Simulation summary

compound & space group & system & theory & remark & result \\
\hline
a-InGaO (In:Ga = 2:1) & - & O atom (bonded to 2 In and 1 Ga; 3.71 Å from the defect) at an O vacancy holding one H (charge +1; as H on metal; the missing O was bonded to 3 In and 1 Ga; nearest metals In at 2.1 Å, Ga at 2.1 Å, In at 2.4 Å, In at 2.6 Å and In at 3.3 Å) & r²SCAN & such values missed their lab check; a learned potential made the glass & quadrupole coupling C_Q of ¹⁷O 5.12 MHz; field-gradient asymmetry η 0.42 \\
Ca3Pd & Pnma & r2SCAN structure, axes c < a < b & r²SCAN & - & product ρλ of resistivity and mean free path (constant mean free path, along a) 26.8 ×10⁻¹⁶ Ω m²; product ρλ of resistivity and mean free path (constant mean free path, along b) 34.6 ×10⁻¹⁶ Ω m²; product ρλ of resistivity and mean free path (constant mean free path, along c) 23.9 ×10⁻¹⁶ Ω m²; product ρλ of resistivity and mean free path (constant mean free path, from the conductivity's mean over directions) 27.7 ×10⁻¹⁶ Ω m² \\
H_i in low-density a-InGaZnO$_4$ (ρ = 4.75 g/cm³) & - & S8 (168-atom structural model) & HISS + transition-state theory with r2SCAN prefactors & a learned potential made the glass; the activation energy is too high, to judge by measurements & log10 of the defect's diffusivity in cm²/s (at 100 °C, Fermi level at the conduction band minimum, with trapping at charge -1) -27.3; log10 of the defect's diffusivity in cm²/s (at 200 °C, Fermi level at the conduction band minimum, with trapping at charge -1) -22.0; log10 of the defect's diffusivity in cm²/s (at 300 °C, Fermi level at the conduction band minimum, with trapping at charge -1) -18.5; log10 of the defect's diffusivity in cm²/s (at 400 °C, Fermi level at the conduction band minimum, with trapping at charge -1) -16.0 \\
bare (110) face of molybdenum & - & reaction Mo(NMe2)4 → C8H23MoN4* + H* (by C-H scission; Mo(NMe2)4 = tetrakis(dimethylamido)molybdenum) at a full inhibitor layer of butanethiol (bound by BuSH → C4H9S* + ½ H2; 5.9 per nm²), 1.54 nm² slab cell, gas phase at 10 Pa & transition-state theory on r2SCAN+rVV10 & not checked against measurements; a structure isn't fully relaxed; from a constrained structure, not a true saddle; its electronic state is in doubt; the inhibitors move aside, over an unknown barrier; with estimated vibrations & Arrhenius activation energy of the reaction from the adsorbed state (250 °C) 6.55 eV; log10 of the prefactor of the reaction from the adsorbed state in s⁻¹ (250 °C) 9.4; log10 of the rate constant of the reaction from the adsorbed state in s⁻¹ (250 °C) -53.7; log10 of the reaction probability per collision (250 °C) -69.0 \\
TiO$_2$(001) (anatase, hydroxylated, terminal OH at 4.7 nm⁻²) & - & C atom (bonded to 3 H and C) of intact adsorbed EtSH, surface coverage 0.78 nm⁻² & r2SCAN on r2SCAN+rVV10 geometries & the real surface's full reconstruction is left out & Bader charge of C (ground state) 0.03 e; Bader charge of C (with the core hole, counting its charge) -1.07 e; adsorbate's gain of Bader electrons with the core hole (which overstates the charge transfer) 0.11 \\
a regular O atom near the interface of amorphous HfO2 on amorphous In2O3 & - & 6.5 Å into the amorphous In2O3 from interface 2, total charge +1, reaction: O-H → H on another O, sought towards the channel's middle & HSE06 & one path at one site in one model; may include a change elsewhere in the stack; not checked against measurements & reverse barrier 1.05 eV \\
a single Ag adatom on Al(111) & - & - & RPBE & the same calculation in r2SCAN+rVV10 missed its lab check on metal adatoms & adsorption energy from the free atom (negative if bound) -1.758 eV \\
gaseous Ga(C9H19N2)2Cl (C9H19N2 has SMILES CCC(=NC(C)C)[N-]C(C)C) & - & from the crystal with space group C2/c, 2 formula units per primitive cell, hypothetical packing copied from the Al analogue & rev-vdW-DF2 & - & dipole moment 5.04 D; mean Ga-Cl bond length 2.226 Å; mean Ga-N bond length 2.053 Å \\